## manganese chromate (MnCrO$_4$) (space group Cmcm, no. 63)
r2SCAN+U results
hole mass (along c): 1.4 m_e
hole mass (along a): 2.2 m_e
hole mass (along b): 5.6 m_e

## GdMoO5 (space group P21/c)
r2SCAN results
hole mass (at 18° from the normal to the ab plane): 4.3 m_e

## CoRb$_2$S$_4$V (space group Fddd, no. 70)
r2SCAN+rVV10 results
hole mass (along a): 1.2 m_e
hole mass (along c): 17 m_e

## Ca$_2$F$_8$NaV (space group Cmmm, no. 65)
r2SCAN+U results
hole mass (along b): 29 m_e
hole mass (along a): 36 m_e

## AsCl$_2$S$_4$Tl$_5$ (space group Amm2, no. 38)
r2SCAN+rVV10 results
hole mass (along a): 0.47 m_e
hole mass (along b): 0.83 m_e
hole mass (along c): 1.1 m_e

## CuS$_2$Y (space group P2$_1$2$_1$2$_1$, no. 19)
r2SCAN results
hole mass (along b): 0.95 m_e
hole mass (along a): 1.3 m_e
hole mass (along c): 3.9 m_e

## AgEuF$_6$Rb$_2$ (space group P-1, no. 2)
r2SCAN results
hole mass (at 12° from [1−11]): 1.8 m_e
hole mass (at 11° from [11−1]): 2.0 m_e
hole mass (at 2° from [1−1−1]): 5.6 m_e

## LiHAt (space group C2/m)
r2SCAN+rVV10 results
hole mass (along a): 1.9 m_e
hole mass (along b): 2.1 m_e
hole mass (along c): 15 m_e

## C$_8$H$_{10}$O$_3$ (space group P2$_1$, no. 4)
r2SCAN+rVV10 results
hole mass (along b): 2.6 m_e
hole mass (at 26° from a): 6.3 m_e
hole mass (at 7° from [10−1]): 17 m_e

## bismuth thiophosphate (BiPS$_4$) (space group Ibca, no. 73)
r2SCAN+rVV10 results
hole mass (along c): 1.3 m_e
hole mass (along a): 2.7 m_e
hole mass (along b): 5.8 m_e

## Au$_2$K$_2$P$_2$Se$_6$ (space group C2/m, no. 12)
r2SCAN+rVV10 results
hole mass (along b): 0.50 m_e
hole mass (at 4° from [10−1]): 1.4 m_e
hole mass (at 21° from the normal to the ab plane): 2.2 m_e

## BeGeAs2 (space group I-42d)
r2SCAN results
hole mass (in the ab plane): 0.31 m_e
hole mass (along c): 0.34 m_e

## CsNaO$_4$Se (space group P6$_3$, no. 173)
r2SCAN results
hole mass (along c): 7.0 m_e

## Ba$_3$LaO$_{12}$V$_3$ (space group Cm, no. 8)
r2SCAN results
hole mass (along b): 12 m_e
hole mass (at 30° from [101]): 22 m_e

## SrAlO(BO3) (space group Pccn)
r2SCAN results
hole mass (along b): 4.6 m_e
hole mass (along a): 8.5 m_e
hole mass (along c): 32 m_e

## Er2CF2 (space group P-3m1, no. 164)
r2SCAN results
hole mass (in the ab plane): 1.6 m_e
hole mass (along c): 17 m_e